Calculated properties

Within r2SCAN+rVV10 + harmonic transition-state theory on rescaled r2SCAN geometries and vibrations, interstitial C diffusion in nickel monosilicide (NiSi) (Pnma, #62) (transport along [010], the axis of lowest mobility) (remark: not checked against measurements; one hop wasn't confirmed by a DFT saddle, so a barrier may be higher; reaching this path from the most stable site may cost more) is found to have a log₁₀ D (D in m²/s) at 100 °C of -21.3, a log₁₀ D (D in m²/s) at 400 °C of -14.6, a log₁₀ D (D in m²/s) at 800 °C of -11.5, a diffusion activation energy Q (from the slope of the Arrhenius plot at 400 °C) of 1.12 eV and a base-10 logarithm of the Arrhenius prefactor for diffusion in m²/s at 400 °C of -6.2.

Within r2SCAN + harmonic transition-state theory, interstitial H diffusion in tantalum disilicide (TaSi₂) (P6₂22, #180) (tunneling neglected, along the fastest direction [001]) (remark: not checked against measurements) is found to have a log₁₀ D (D in m²/s) at 100 °C of -12.4, a log₁₀ D (D in m²/s) at 400 °C of -9.5, a log₁₀ D (D in m²/s) at 800 °C of -8.0, a diffusion activation energy Q (from the slope of the Arrhenius plot at 400 °C) of 0.52 eV and a base-10 logarithm of the Arrhenius prefactor for diffusion in m²/s at 400 °C of -5.6.

Within r2SCAN + harmonic transition-state theory, interstitial Ar diffusion in Ni₂Al₃ (P3̄m1, #164) (fast-diffusion direction, parallel to the (001) plane) (remark: not checked against measurements; one saddle of the network is mostly a move of host atoms, with an assumed prefactor; most of the impurity would be trapped at vacancies, so a measured diffusivity would be lower; reaching this path from the most stable site may cost more) is found to have a log₁₀ D (D in m²/s) at 100 °C of -22.7, a log₁₀ D (D in m²/s) at 400 °C of -15.7, a log₁₀ D (D in m²/s) at 800 °C of -12.4, a diffusion activation energy Q (from the slope of the Arrhenius plot at 400 °C) of 1.17 eV and a base-10 logarithm of the Arrhenius prefactor for diffusion in m²/s at 400 °C of -6.9.

Interstitial H diffusion in titanium silicon carbide (Ti₃SiC₂) (P6₃/mmc, #194) (tunnelling ignored, direction of most rapid transport, along the (001) planes) was studied in r2SCAN+rVV10 + harmonic transition-state theory on rescaled r2SCAN geometries and vibrations (remark: not checked against measurements), where its log₁₀ D (D in m²/s) at 100 °C equals -11.6, its log₁₀ D (D in m²/s) at 400 °C equals -9.3, its log₁₀ D (D in m²/s) at 800 °C equals -8.2, its diffusion activation energy Q (from the slope of the Arrhenius plot at 400 °C) equals 0.39 eV and its base-10 logarithm of the Arrhenius prefactor for diffusion in m²/s at 400 °C equals -6.4.

Interstitial P diffusion in TiAlN₂ (I4₁/amd, #141) (in its stable configuration P displaces N and occupies its site, in the direction of fastest diffusion, which lies in the (001) plane) was studied in r2SCAN+rVV10 + harmonic transition-state theory on rescaled r2SCAN geometries and vibrations (remark: not checked against measurements; the small cell strains the interstitial, raising its energy; the small cell strains the saddle, raising its energy; one saddle of the network is mostly a move of host atoms, with an assumed prefactor; most of the impurity would be trapped at vacancies, so a measured diffusivity would be lower), where its log₁₀ D (D in m²/s) at 100 °C equals -35.0, its log₁₀ D (D in m²/s) at 400 °C equals -22.3, its log₁₀ D (D in m²/s) at 800 °C equals -16.5, its diffusion activation energy Q (from the slope of the Arrhenius plot at 400 °C) equals 2.09 eV and its base-10 logarithm of the Arrhenius prefactor for diffusion in m²/s at 400 °C equals -6.6.

Within r2SCAN+rVV10 + harmonic transition-state theory on rescaled r2SCAN geometries and vibrations, interstitial He diffusion in Ru₂Al₃ (I4/mmm, #139) (fast-diffusion direction, parallel to the (001) plane) (remark: not checked against measurements; most of the impurity would be trapped at vacancies, so a measured diffusivity would be lower; reaching this path from the most stable site may cost more) is found to have a log₁₀ D (D in m²/s) at 100 °C of -11.8, a log₁₀ D (D in m²/s) at 400 °C of -9.3, a log₁₀ D (D in m²/s) at 800 °C of -8.1, a diffusion activation energy Q (from the slope of the Arrhenius plot at 400 °C) of 0.42 eV and a base-10 logarithm of the Arrhenius prefactor for diffusion in m²/s at 400 °C of -6.1.

Interstitial P diffusion in tungsten carbide (WC) (P6̄m2, #187) (in its stable configuration P displaces C and occupies its site, in the direction of fastest diffusion, which lies in the (001) plane) was studied in r2SCAN + harmonic transition-state theory (remark: not checked against measurements; the small cell strains the interstitial, raising its energy; the small cell strains the saddle, raising its energy; the barrier within one plane is at rougher settings; one saddle of the network is mostly a move of host atoms, with an assumed prefactor; one hop wasn't confirmed by a DFT saddle, so a barrier may be higher; most of the impurity would be trapped at vacancies, so a measured diffusivity would be lower), where its log₁₀ D (D in m²/s) at 100 °C equals -37.8, its log₁₀ D (D in m²/s) at 400 °C equals -24.1, its log₁₀ D (D in m²/s) at 800 °C equals -17.8, its diffusion activation energy Q (from the slope of the Arrhenius plot at 400 °C) equals 2.27 eV and its base-10 logarithm of the Arrhenius prefactor for diffusion in m²/s at 400 °C equals -7.1.

Within PBEsol + harmonic transition-state theory on rescaled r2SCAN geometries and vibrations, interstitial Ar diffusion in iridium oxide (IrO₂) (P4₂/mnm, #136) (slowest diffusion direction, parallel to the (001) plane) (remark: not checked against measurements; the small cell strains the saddle, raising its energy; most of the impurity would be trapped at vacancies, so a measured diffusivity would be lower) is found to have a log₁₀ D (D in m²/s) at 100 °C of -43.4, a log₁₀ D (D in m²/s) at 400 °C of -26.8, a log₁₀ D (D in m²/s) at 800 °C of -19.2, a diffusion activation energy Q (from the slope of the Arrhenius plot at 400 °C) of 2.76 eV and a base-10 logarithm of the Arrhenius prefactor for diffusion in m²/s at 400 °C of -6.2.

Interstitial C diffusion in titanium diboride (TiB₂) (P6/mmm, #191) (fast-diffusion direction, parallel to the (001) plane) was studied in r2SCAN+rVV10 + harmonic transition-state theory on rescaled r2SCAN geometries and vibrations (remark: not checked against measurements; one hop wasn't confirmed by a DFT saddle, so a barrier may be higher; most of the impurity would be trapped at vacancies, so a measured diffusivity would be lower; reaching this path from the most stable site may cost more), where its log₁₀ D (D in m²/s) at 100 °C equals -8.8, its log₁₀ D (D in m²/s) at 400 °C equals -8.3, its log₁₀ D (D in m²/s) at 800 °C equals -8.1, its diffusion activation energy Q (from the slope of the Arrhenius plot at 400 °C) equals 0.08 eV and its base-10 logarithm of the Arrhenius prefactor for diffusion in m²/s at 400 °C equals -7.7.

Within PBEsol + harmonic transition-state theory on rescaled r2SCAN geometries and vibrations, interstitial He diffusion in dinickel silicide (Ni₂Si) (Pnma, #62) (along [010], the fastest diffusion direction) (remark: not checked against measurements; an unconverged hop may be higher; most of the impurity would be trapped at vacancies, so a measured diffusivity would be lower) is found to have a log₁₀ D (D in m²/s) at 100 °C of -10.0, a log₁₀ D (D in m²/s) at 400 °C of -8.1, a log₁₀ D (D in m²/s) at 800 °C of -7.2, a diffusion activation energy Q (from the slope of the Arrhenius plot at 400 °C) of 0.32 eV and a base-10 logarithm of the Arrhenius prefactor for diffusion in m²/s at 400 °C of -5.8.

Within r2SCAN + harmonic transition-state theory, interstitial C diffusion in zirconium disilicide (ZrSi₂) (Cmcm, #63) (transport along [010], the axis of lowest mobility) (remark: not checked against measurements; the barrier within one plane is at rougher settings; the barrier for three-dimensional diffusion is at rougher settings; one hop wasn't confirmed by a DFT saddle, so a barrier may be higher; most of the impurity would be trapped at vacancies, so a measured diffusivity would be lower) is found to have a log₁₀ D (D in m²/s) at 100 °C of -27.0, a log₁₀ D (D in m²/s) at 400 °C of -17.5, a log₁₀ D (D in m²/s) at 800 °C of -13.1, a diffusion activation energy Q (from the slope of the Arrhenius plot at 400 °C) of 1.58 eV and a base-10 logarithm of the Arrhenius prefactor for diffusion in m²/s at 400 °C of -5.7.

O migration by the interstitial mechanism in RuTi (Pm-3m) was studied in RPBE + harmonic transition-state theory on rescaled r2SCAN geometries and vibrations (remark: not checked against measurements), where its log₁₀ D (D in m²/s) at 100 °C equals -28.0, its log₁₀ D (D in m²/s) at 400 °C equals -18.3, its log₁₀ D (D in m²/s) at 800 °C equals -13.8, its diffusion activation energy Q (from the slope of the Arrhenius plot at 400 °C) equals 1.61 eV and its base-10 logarithm of the Arrhenius prefactor for diffusion in m²/s at 400 °C equals -6.3.